DFT-LDA predicts that Sr8N4O (F-43m) (remark: doubtful: it includes the strain energy of another functional's geometry) has a ΔHf of -1.10 eV per atom.
DFT-LDA gives In2Ga2BAs5 (No. 119) (remark: doubtful: it includes the strain energy of another functional's geometry) a ΔHf of -0.04 eV per atom.